Computed values

| crystal | symmetry | case | method | separation between the conduction band edge and the lowest unoccupied d level in G₀W₀ starting from HSE06 [eV] |
|---|---|---|---|---|
| molybdenum(III) oxide (Mo2O3) | R-3c | - | spin-polarised G0W0@HSE06 | 0.00 |
| Cu2MnSiO4 | I-42m | start: HSE06 | spin-polarised G0W0@HSE06 | 3.18 |
| FeV(BO3)2 | P21/c | - | spin-polarised G0W0@HSE06 | 0.00 |
| Fe3MoO6 | R-3 | start: HSE06 | spin-polarised G0W0@HSE06 | 0.00 |
| nickel tellurite (NiTeO3) | R-3 | start: HSE06 | spin-polarised G0W0@HSE06 | 0.53 |
| CuCdO2 | P2/c | start: HSE06 | spin-polarised G0W0@HSE06 | 2.07 |
| ZnNi4O8 | R-3m | - | spin-polarised G0W0@HSE06 | 0.00 |
| CuMgNiO3 | Cm | start: HSE06 | spin-polarised G0W0@HSE06 | 0.00 |
| HgNi2O3 | R-3m | start: HSE06 | spin-polarised G0W0@HSE06 | 3.37 |
| Cd3Ni2SnO7 | R-3m | start: HSE06 | spin-polarised G0W0@HSE06 | 2.46 |
| Sr2Cu3O5 | Immm | - | spin-polarised G0W0@HSE06 | 0.00 |
| Mn2TaMoO6 | R3 | start: HSE06 | spin-polarised G0W0@HSE06 | 0.00 |